DFT results

Q: What does r2SCAN give for Al2ZnMgSb2Te2 [No. 4]?
A: The V/N is 30.3 Å3/atom.

Q: What does r2SCAN+rVV10 give for Ni2RhIr2 [Cmcm]?
A: The V/N is 12.6 Å3/atom.

Task: estimate the r2SCAN+rVV10 result for ZnHgCu [No. 74].
Answer: V/N 15.2 Å3/atom

Task: estimate the r2SCAN result for MnCN2 [I-42d].
Answer: V/N 7.9 Å3/atom